Simulation summary

At the DFT-PBE level, Mo₃Ru₅ (No. 25) (biaxial ε∥ = +3%, (001) plane) shows a D(E) averaged from about 0.2 eV below to about 0.2 eV above EF of 1.092 states/eV per atom, an E_strain of 37.12 meV atom⁻¹ and a mean in-plane stress σ∥ (positive = tensile) of 13.37 GPa.
At the DFT-PBEsol level, W2MoO9 (Cmmm) (+2.4% biaxial strain in the (001) plane) shows a mean in-plane stress σ∥ (positive = tensile) of 10.06 GPa.
According to rev-vdW-DF2, PtSi4C4Sn (R3m) (remark: doubtful: the gap is so narrow that the bands may be inverted) has a harmonic average of the effective mass of holes over crystal directions of 0.212 mₑ.
At the DFT-PBE level, Be4TeO7 (F-43m) (at 12 GPa) shows an orientationally averaged electronic relative permittivity εr,∞ of 3.293, a directionally averaged long-wavelength refractive index of 1.815 and a birefringence (ne − no) of 0.000.
At the PET-MAD-S 1.6+D3(BJ) (machine-learned potential) level, Ga₃AlN₄ (No. 215) (biaxial ε∥ = +0.8%, (001) plane) shows a lowest optical-branch frequency at the BZ center (negative for an imaginary mode) of 197.3 cm⁻¹.
At the DFT-PBEsol level, AlGaN₂ (No. 123) (under uniaxial strain of +0.5% in the [110] direction) shows an average Poisson strain of -0.151 %.
At the MACE-MPA-0+D3(BJ) (machine-learned potential) level, HfSi2GeO8 (P2/m) shows a K0 of 258 GPa.
At the vdW-DF-cx level, fcc Al shows a K0 of 80 GPa. Experimentally, it has a bulk modulus of 70 GPa.